a-Ga2O3, O atom (bonded to 3 Ga; 3.01 Å from the defect) at an O vacancy holding two H (charge 0; as two H on metals; the missing O was bonded to 3 Ga; nearest metals Ga at 1.6 Å, Ga at 1.8 Å, Ga at 2.7 Å, Ga at 2.8 Å and Ga at 3.4 Å) by r2SCAN (remark: not checked against measurements; a learned potential made the glass; with the core hole its sign may differ) → initial-state oxygen 1s core-electron binding energy minus its mean value in the film without defects -0.62 eV, initial-state ΔBE(O 1s) vs. the same atom without the defect 0.02 eV
initially bare amorphous HfO2, after replacing 10.0 O per nm² by 2 F each, 1.20 nm² cell by r²SCAN+rVV10 (remark: a rebuilt layer, which a real surface needn't reach; one patch of a glass that a learned potential made; the slab may be too thin) → valence band maximum of the slab's upper half relative to vacuum -9.02 eV, CBM of the slab's upper half vs. vacuum -4.45 eV
aqueous-phase [Ce(C10H12N2O8)(H2O)2]−, distorted dodecahedral, doublet, ligand bound by 2 amine N and 4 carboxyl O; ligand, in any protonation state: ethylenediaminetetraacetate by ωB97M-V/SMD//B3LYP-D4 with no outer waters → IAO charge on Ce 1.34 e, intrinsic atomic orbital charge on the ethylenediaminetetraacetate ligand -2.63 e, IAO charge per coordinated H2O (avg.) 0.15 e, max q_IAO(H) 0.426 e, atomic spin population of cerium 1.01
LuNiGa (Pnma, no. 62), structure optimized with r2SCAN, axes chosen so that c > a > b by HSE06 → Fermi velocity averaged over the Fermi surface 5.41 ×10⁵ m/s
SiI2/Mo(111) adsorption system by detailed balance with unit sticking on optB88-vdW//rev-vdW-DF2 (remark: the same calculation in rev-vdW-DF2 missed its lab check on binding energies) → log10 of the rate constant for desorption in s⁻¹ at 200 °C -25.3, log10 of the rate constant for desorption in s⁻¹ at 300 °C -18.0, log10 of the rate constant for desorption in s⁻¹ at 400 °C -12.8
Cd-substituted GaN (P63mc, Ga-site dopant fraction 2.08%, dopant density 9.2×10²⁰ cm⁻³), neutral dopants arranged periodically, fixed undoped r2SCAN cell, without spin-orbit interaction by LAK on r²SCAN geometries (remark: not checked against measurements) → depth of the Fermi level below the VBM (pristine host, same hole density, compensating jellium) 0.133 eV
amorphous InGaZnO4, Zn atom (bonded to 5 O; 3.64 Å from the defect) at an O vacancy holding two H (charge 0; as two H on metals; the missing O was bonded to 3 In and 1 Zn; nearest metals In at 2.1 Å, In at 2.3 Å, Zn at 2.3 Å, In at 2.4 Å and Zn at 2.9 Å) by r2SCAN (remark: such values missed their lab check; a learned potential made the glass; includes a lasting rearrangement of the glass) → nuclear quadrupole coupling constant C_Q of ⁶⁷Zn 29.4 MHz, asymmetry parameter of the nuclear quadrupole interaction 0.82
an O vacancy near the interface of amorphous SiO2 on amorphous InGaZnO4 (model 2), 0.5 Å into the amorphous SiO2 from interface 2, at a site bonded to 1 Si + 2 Zn by HISS (remark: one site in one model; shallow levels aren't counted; includes a wider rearrangement of the stack) → q(E_F = E_VBM), a-InGaZnO4 2 e, q(E_F = E_CBM), a-InGaZnO4 0.00 e